With DFT-HSE06, we obtain for O interstitial inside the layer of free-standing monolayer 2H-MoS2 a lowest-energy charge state for a mid-gap Fermi level of 0.00 e and a sole stable charge state of 0.00 e. With DFT-HSE06, we obtain for a vacancy of Se in free-standing monolayer WSe2 (2H) under 2% biaxial compression a lowest-energy charge state for a mid-gap Fermi level of 0.00 e, a stable charge state, max. of 0.00 e and a stable charge state, min. of -1 e.